DFT results

formula  symmetry  system  functional  remark  result
SnGe3S2Se2  R3m, no. 160  -  r²SCAN  doubtful: it relaxed to a cell whose proportions differ from the given one's by over 8%  wavenumber of the lowest-lying optical phonon at the Brillouin zone centre (negative if imaginary) 40.34 cm⁻¹
NiSn2  Fm-3m  -  HSE06  doubtful: the k-mesh, or the interpolation on it, may be too coarse  DOS within ~0.4 eV of EF 0.377 states/eV per atom
MnAlSi (manganese aluminum silicide)  I4/mmm, no. 139  -  MGGAC  -  DOS within ~0.2 eV of EF 0.534 states/eV per atom
NaTaN2  I-42d  -  PET-MAD-S 1.6+D3(BJ) (machine-learned potential)  -  elastic stiffness coefficient c44 48.23 GPa; Poisson's ratio νH in the Hill approximation 0.277; polycrystalline longitudinal elastic wave velocity vl 4.220 km/s; transverse sound velocity vt of the polycrystalline aggregate 2.343 km/s; Debye temperature ΘD from the average sound velocity 311.8 K
Nb2RuN (niobium ruthenium nitride)  P-6m2, no. 187  -  LDA  -  mean atomic volume 13.0 Å³ per atom
CsSnH (cesium tin hydride)  Ama2, no. 40  -  HSE06  -  longest H bond length in the first coordination shell 1.798 Å
CsNaMg2P2 (cesium sodium magnesium phosphide)  P4mm, no. 99  -  PET-OMat-S (machine-learned potential)  -  modulus of rigidity (Hill average) 11.30 GPa; E_Hill 28.74 GPa; elastic stiffness coefficient c11 64.29 GPa; elastic stiffness coefficient c12 1.69 GPa; elastic stiffness coefficient c13 9.58 GPa; elastic stiffness coefficient c33 28.12 GPa
Mo2RhPt intermetallic  P4/mmm, no. 123  -  PBEsol  without LO-TO splitting  ω_max(Γ) 211 cm⁻¹
Sc4TiO8 (scandium titanium oxide)  C2/m, no. 12  (010) biaxial strain, ε = +1.5%  DD-r2SCANH  -  calculated direct gap Eg,dir 5.382 eV
MoZr2C3 (molybdenum zirconium carbide)  P3m1, no. 156  -  HSE06  without LO-TO splitting  ω_max(Γ) 716 cm⁻¹
Cu2HgSnS4 (copper mercury tin sulfide)  I-42m, no. 121  -  r²SCAN  -  wavenumber of the lowest-lying optical phonon at the Brillouin zone centre (negative if imaginary) 44.49 cm⁻¹
Cd2Ge2AsP3  C2, no. 5  ε_[100] = -1%, uniaxial  PBEsol  -  mean atomic volume 22.7 Å³ per atom